First-principles data

| Compound | Space group | System | Functional | Remark | Result |
|---|---|---|---|---|---|
| Si7C5Ge2 | Imm2 | Sn incorporated on the Ge sublattice, 1 out of 4 | GFN1-xTB (tight binding) | - | electronic density of states near the Fermi level (within about 0.4 eV) 0.112 states/eV per atom |
| LiSr4B3N6 | Im-3m | - | r2SCAN meta-GGA | - | reciprocal of the direction-averaged inverse hole effective mass 0.772 m_0 |
| Ba3LaO4 | C2/m | - | r2SCAN+D3(BJ)-ATM | - | average volume per atom 19.8 A^3/atom |
| chalcopyrite ZnSnN2 | I-42d | (110) surface, 6.7 Å film | HSE06 hybrid DFT | - | ionization potential 6.09 eV |
| Ru3Rh3Co (11-20) | R3m | 6.6 Å thick film | SOGGA | - | total magnetic moment per atom 0.40 Bohr magnetons per atom |
| ordered Ta0.75Nb0.25W2 | P3m1 | neutral Ta-site vacancy (next to 1 Nb and 7 W), 36-atom supercell | HSE06 hybrid DFT | - | electronic density of states near the Fermi level (within about 0.4 eV) 0.443 states/eV per atom |
| YScSe2 | P-3m1 | neutral Sc-on-Se antisite, 36-atom cell, from the pure elements | optB88-vdW | doubtful: it includes the strain energy of another functional's geometry | E_f 6.69 eV |
| InAl3Ga2PAs5 | Cm | - | PET-OMat-S (machine-learned potential) | - | longitudinal wave speed cL in a polycrystal 5.144 km/s; vt (polycrystal) 2.965 km/s; elastic Debye temperature θD 339.5 K |